compound	case	functional	remark	result
t-Hf0.5Zr0.5O2 (110) slab in vacuum (P42/nmc, 8 cation layers)	indexed on a 3.6 × 3.6 × 5.2 Å cell, Hf and Zr in alternate planes, in-plane lattice relaxed, with areas as cut, bare	one-shot HSE06 on r²SCAN+rVV10 orbitals and geometries	not checked against measurements; the k-mesh can miss a band edge	electron affinity (EA) based on the bulk conduction band edge, averaged over the top and bottom surfaces 2.96 eV
freestanding (010)-oriented HfO2 thin film 6 cation layers thick, cut from the ferroelectric orthorhombic Pca2_1 phase	polar axis along c, 1 NH3 adsorbed on each surface per 26 Å² cell	HSE06 on r²SCAN+rVV10 geometries	not checked against measurements; sensitive to the arrangement of H; the k-mesh can miss a band edge	electron affinity (EA) based on the bulk conduction band edge, averaged over the top and bottom surfaces 0.33 eV
freestanding (111)-oriented ZrO2 thin film 5 cation layers thick, cut from the ferroelectric orthorhombic Pca2_1 phase	polar direction c, surface excess of 1 O per 46 Å² on each side, as peroxo species	r²SCAN+rVV10	not checked against measurements; it may have no barrier to the lower form; only metastable; the k-mesh can miss a band edge	E_vac − E_CBM(bulk) at the positive polar face 2.15 eV; χ (bulk CBM, P⁻ surface) 4.01 eV